Simulation summary

## MnNi7As2 in I4/mmm
r2SCAN meta-GGA results
magnetization M: 0.00 μ_B/atom

## SrNb6O16 in Cm
HSE06 hybrid DFT results
magnetization M: 0.00 μ_B/atom

## Sn₂Cu₅Te₇ in C2, #5
r2SCAN meta-GGA results
magnetization M: 0.00 μ_B/atom

## ordered AgTe₀.₅S₀.₅ in Cmc2₁, #36
r2SCAN+rVV10 results
magnetization M: 0.00 μ_B/atom